- Ca₂MgPd₂ [Immm]: RPBE (remark: not checked against measurements) product ρλ of resistivity and mean free path (constant mean free path, along a) 13.4 ×10⁻¹⁶ Ω m², product ρλ of resistivity and mean free path (constant mean free path, along b) 14.3 ×10⁻¹⁶ Ω m², product ρλ of resistivity and mean free path (constant mean free path, along c) 17.8 ×10⁻¹⁶ Ω m², product ρλ of resistivity and mean free path (constant mean free path, averaged over directions) 14.9 ×10⁻¹⁶ Ω m²
- cubic rhodium silicide [P2₁3]: PBEsol (remark: not checked against measurements) product ρλ of resistivity and mean free path (constant mean free path) 74.9 ×10⁻¹⁶ Ω m²
- MnP-type RhSb, at the r2SCAN equilibrium geometry, lattice constants ordered b < a < c: r2SCAN product ρλ of resistivity and mean free path (constant mean free path, along a) 22.2 ×10⁻¹⁶ Ω m², product ρλ of resistivity and mean free path (constant mean free path, along b) 19.1 ×10⁻¹⁶ Ω m², product ρλ of resistivity and mean free path (constant mean free path, along c) 21.1 ×10⁻¹⁶ Ω m², product ρλ of resistivity and mean free path (constant mean free path, from the conductivity's mean over directions) 20.7 ×10⁻¹⁶ Ω m²
- CrB-type calcium monosilicide, relaxed using the r2SCAN functional, c the shortest axis and b the longest: LAK product ρλ of resistivity and mean free path (constant mean free path, along a) 34.5 ×10⁻¹⁶ Ω m², product ρλ of resistivity and mean free path (constant mean free path, along b) 61.9 ×10⁻¹⁶ Ω m², product ρλ of resistivity and mean free path (constant mean free path, along c) 25.3 ×10⁻¹⁶ Ω m², product ρλ of resistivity and mean free path (constant mean free path, from the conductivity's mean over directions) 35.5 ×10⁻¹⁶ Ω m²
- LaPd2Ga3 [P6/mmm], r2SCAN structure: r²SCAN+SOC product ρλ of resistivity and mean free path (constant mean free path, along a) 10.9 ×10⁻¹⁶ Ω m², product ρλ of resistivity and mean free path (constant mean free path, along c) 17.0 ×10⁻¹⁶ Ω m², product ρλ of resistivity and mean free path (constant mean free path, from the conductivity's mean over directions) 12.4 ×10⁻¹⁶ Ω m²
- Bi₂Nb₃S₆ [P6₃/mcm], cell and coordinates from the r²SCAN meta-GGA: HSE06 product ρλ of resistivity and mean free path (constant mean free path, along a) 28.2 ×10⁻¹⁶ Ω m², product ρλ of resistivity and mean free path (constant mean free path, along c) 56.7 ×10⁻¹⁶ Ω m², product ρλ of resistivity and mean free path (constant mean free path, from the conductivity's mean over directions) 33.8 ×10⁻¹⁶ Ω m²
- Y₂Mo₃Si₄ [P2₁/c], relaxed using the r2SCAN functional, c the shortest axis and b the longest: HSE06 product ρλ of resistivity and mean free path (constant mean free path, from the conductivity's mean over directions) 68.0 ×10⁻¹⁶ Ω m²
- BaAlGeF [P4/nmm], cell and coordinates from the r²SCAN meta-GGA: LAK product ρλ of resistivity and mean free path (constant mean free path, along a) 60.9 ×10⁻¹⁶ Ω m², product ρλ of resistivity and mean free path (constant mean free path, along c) 30900 ×10⁻¹⁶ Ω m², product ρλ of resistivity and mean free path (constant mean free path, from the conductivity's mean over directions) 91.2 ×10⁻¹⁶ Ω m²
- Mg5Hg3 [P63/mcm], r2SCAN structure: r²SCAN+SOC product ρλ of resistivity and mean free path (constant mean free path, along a) 20.8 ×10⁻¹⁶ Ω m², product ρλ of resistivity and mean free path (constant mean free path, along c) 16.6 ×10⁻¹⁶ Ω m², product ρλ of resistivity and mean free path (constant mean free path, from the conductivity's mean over directions) 19.2 ×10⁻¹⁶ Ω m²
- LiPdGa2 [Fm-3m], r2SCAN structure: HSE06 product ρλ of resistivity and mean free path (constant mean free path) 11.6 ×10⁻¹⁶ Ω m²
- Chevrel phase InMo6Se8 [R-3], r2SCAN structure: PBEsol product ρλ of resistivity and mean free path (constant mean free path, along a) 42.9 ×10⁻¹⁶ Ω m², product ρλ of resistivity and mean free path (constant mean free path, along c) 41.4 ×10⁻¹⁶ Ω m², product ρλ of resistivity and mean free path (constant mean free path, from the conductivity's mean over directions) 42.4 ×10⁻¹⁶ Ω m²
- Hf2Pd [I4/mmm], r2SCAN structure: LAK product ρλ of resistivity and mean free path (constant mean free path, along a) 11.8 ×10⁻¹⁶ Ω m², product ρλ of resistivity and mean free path (constant mean free path, along c) 12.8 ×10⁻¹⁶ Ω m², product ρλ of resistivity and mean free path (constant mean free path, from the conductivity's mean over directions) 12.1 ×10⁻¹⁶ Ω m²
- Cu₅Sn₂S₇ [C2], r2SCAN-optimized geometry with lattice parameters b < c < a: LAK product ρλ of resistivity and mean free path (constant mean free path, from the conductivity's mean over directions) 36.5 ×10⁻¹⁶ Ω m²
- SrPtGe₃ [I4mm], cell and coordinates from the r²SCAN meta-GGA: PBEsol product ρλ of resistivity and mean free path (constant mean free path, along a) 16.3 ×10⁻¹⁶ Ω m², product ρλ of resistivity and mean free path (constant mean free path, along c) 20.8 ×10⁻¹⁶ Ω m², product ρλ of resistivity and mean free path (constant mean free path, from the conductivity's mean over directions) 17.6 ×10⁻¹⁶ Ω m²
- Ta₂Be [I4/mcm], cell and coordinates from the r²SCAN meta-GGA: LAK product ρλ of resistivity and mean free path (constant mean free path, along a) 15.1 ×10⁻¹⁶ Ω m², product ρλ of resistivity and mean free path (constant mean free path, along c) 10.3 ×10⁻¹⁶ Ω m², product ρλ of resistivity and mean free path (constant mean free path, from the conductivity's mean over directions) 13.1 ×10⁻¹⁶ Ω m²
- Mo₃NiB₃ [Cmcm], r2SCAN-optimized geometry with lattice parameters a < b < c: r2SCAN product ρλ of resistivity and mean free path (constant mean free path, along a) 15.4 ×10⁻¹⁶ Ω m², product ρλ of resistivity and mean free path (constant mean free path, along b) 13.3 ×10⁻¹⁶ Ω m², product ρλ of resistivity and mean free path (constant mean free path, along c) 14.7 ×10⁻¹⁶ Ω m², product ρλ of resistivity and mean free path (constant mean free path, from the conductivity's mean over directions) 14.4 ×10⁻¹⁶ Ω m²
- Zr₅Sn₄ [P6₃/mcm], cell and coordinates from the r²SCAN meta-GGA: PBEsol product ρλ of resistivity and mean free path (constant mean free path, along a) 34.7 ×10⁻¹⁶ Ω m², product ρλ of resistivity and mean free path (constant mean free path, along c) 14.7 ×10⁻¹⁶ Ω m², product ρλ of resistivity and mean free path (constant mean free path, from the conductivity's mean over directions) 23.9 ×10⁻¹⁶ Ω m²
- NbGa3 [I4/mmm], r2SCAN structure: r²SCAN+SOC product ρλ of resistivity and mean free path (constant mean free path, along a) 62.6 ×10⁻¹⁶ Ω m², product ρλ of resistivity and mean free path (constant mean free path, along c) 51.2 ×10⁻¹⁶ Ω m², product ρλ of resistivity and mean free path (constant mean free path, from the conductivity's mean over directions) 58.3 ×10⁻¹⁶ Ω m²
- C14 WBe₂, cell and coordinates from the r²SCAN meta-GGA: HSE06 product ρλ of resistivity and mean free path (constant mean free path, along a) 24.1 ×10⁻¹⁶ Ω m², product ρλ of resistivity and mean free path (constant mean free path, along c) 14.9 ×10⁻¹⁶ Ω m², product ρλ of resistivity and mean free path (constant mean free path, from the conductivity's mean over directions) 20.0 ×10⁻¹⁶ Ω m²
- AuTe₂I [Pmma], r2SCAN-optimized geometry with lattice parameters b < c < a: LAK (remark: without dispersion, so weakly bound layers or chains may lie too far apart; its Fermi surface is small, so slight doping could change this greatly) product ρλ of resistivity and mean free path (constant mean free path, along a) 742 ×10⁻¹⁶ Ω m², product ρλ of resistivity and mean free path (constant mean free path, along b) 180 ×10⁻¹⁶ Ω m², product ρλ of resistivity and mean free path (constant mean free path, along c) 327 ×10⁻¹⁶ Ω m², product ρλ of resistivity and mean free path (constant mean free path, from the conductivity's mean over directions) 301 ×10⁻¹⁶ Ω m²
- YNiAl₂ [Cmcm], crystal structure from r2SCAN, cell edges a, c, b in order of increasing length: HSE06 product ρλ of resistivity and mean free path (constant mean free path, along a) 12.1 ×10⁻¹⁶ Ω m², product ρλ of resistivity and mean free path (constant mean free path, along b) 19.5 ×10⁻¹⁶ Ω m², product ρλ of resistivity and mean free path (constant mean free path, along c) 26.8 ×10⁻¹⁶ Ω m², product ρλ of resistivity and mean free path (constant mean free path, from the conductivity's mean over directions) 17.5 ×10⁻¹⁶ Ω m²
- Cu3Au-type TiPt₃, cell and coordinates from the r²SCAN meta-GGA: LAK product ρλ of resistivity and mean free path (constant mean free path) 37.5 ×10⁻¹⁶ Ω m²
- TaSiAs [P4/nmm], r2SCAN structure: r2SCAN product ρλ of resistivity and mean free path (constant mean free path, along a) 31.8 ×10⁻¹⁶ Ω m², product ρλ of resistivity and mean free path (constant mean free path, along c) 27.1 ×10⁻¹⁶ Ω m², product ρλ of resistivity and mean free path (constant mean free path, from the conductivity's mean over directions) 30.1 ×10⁻¹⁶ Ω m²
- Ca₃Au [Pnma], relaxed using the r2SCAN functional, c the shortest axis and b the longest: PBEsol product ρλ of resistivity and mean free path (constant mean free path, along a) 28.3 ×10⁻¹⁶ Ω m², product ρλ of resistivity and mean free path (constant mean free path, along b) 19.7 ×10⁻¹⁶ Ω m², product ρλ of resistivity and mean free path (constant mean free path, along c) 24.6 ×10⁻¹⁶ Ω m², product ρλ of resistivity and mean free path (constant mean free path, from the conductivity's mean over directions) 23.7 ×10⁻¹⁶ Ω m²
- Ni₃Te₂ [P2₁/m], at the r2SCAN equilibrium geometry, lattice constants ordered b < a < c: LAK product ρλ of resistivity and mean free path (constant mean free path, from the conductivity's mean over directions) 16.2 ×10⁻¹⁶ Ω m²
- Pd₂Be [I4/mmm], cell and coordinates from the r²SCAN meta-GGA: LAK product ρλ of resistivity and mean free path (constant mean free path, along a) 8.84 ×10⁻¹⁶ Ω m², product ρλ of resistivity and mean free path (constant mean free path, along c) 10.0 ×10⁻¹⁶ Ω m², product ρλ of resistivity and mean free path (constant mean free path, from the conductivity's mean over directions) 9.20 ×10⁻¹⁶ Ω m²
- CsCu4S3 [P4/mmm], r2SCAN structure: HSE06 product ρλ of resistivity and mean free path (constant mean free path, along a) 21.7 ×10⁻¹⁶ Ω m², product ρλ of resistivity and mean free path (constant mean free path, along c) 509 ×10⁻¹⁶ Ω m², product ρλ of resistivity and mean free path (constant mean free path, from the conductivity's mean over directions) 31.9 ×10⁻¹⁶ Ω m²
- δ-Ni₂Al₃: r2SCAN (remark: not checked against measurements) product ρλ of resistivity and mean free path (constant mean free path, along a) 12.3 ×10⁻¹⁶ Ω m², product ρλ of resistivity and mean free path (constant mean free path, along c) 20.7 ×10⁻¹⁶ Ω m², product ρλ of resistivity and mean free path (constant mean free path, averaged over directions) 14.3 ×10⁻¹⁶ Ω m²
- Zr₅Pb₃ [P6₃/mcm], cell and coordinates from the r²SCAN meta-GGA: HSE06 product ρλ of resistivity and mean free path (constant mean free path, along a) 36.8 ×10⁻¹⁶ Ω m², product ρλ of resistivity and mean free path (constant mean free path, along c) 21.6 ×10⁻¹⁶ Ω m², product ρλ of resistivity and mean free path (constant mean free path, from the conductivity's mean over directions) 29.8 ×10⁻¹⁶ Ω m²
- Zr2CS MAX phase [P63/mmc], r2SCAN structure: HSE06 product ρλ of resistivity and mean free path (constant mean free path, along a) 24.4 ×10⁻¹⁶ Ω m², product ρλ of resistivity and mean free path (constant mean free path, along c) 49.8 ×10⁻¹⁶ Ω m², product ρλ of resistivity and mean free path (constant mean free path, from the conductivity's mean over directions) 29.4 ×10⁻¹⁶ Ω m²
- Ni3Ti-type HfPd₃, cell and coordinates from the r²SCAN meta-GGA: LAK product ρλ of resistivity and mean free path (constant mean free path, along a) 43.3 ×10⁻¹⁶ Ω m², product ρλ of resistivity and mean free path (constant mean free path, along c) 25.7 ×10⁻¹⁶ Ω m², product ρλ of resistivity and mean free path (constant mean free path, from the conductivity's mean over directions) 35.3 ×10⁻¹⁶ Ω m²
- Nb5Pt3O [P63/mcm], r2SCAN structure: HSE06 product ρλ of resistivity and mean free path (constant mean free path, along a) 33.1 ×10⁻¹⁶ Ω m², product ρλ of resistivity and mean free path (constant mean free path, along c) 13.0 ×10⁻¹⁶ Ω m², product ρλ of resistivity and mean free path (constant mean free path, from the conductivity's mean over directions) 21.8 ×10⁻¹⁶ Ω m²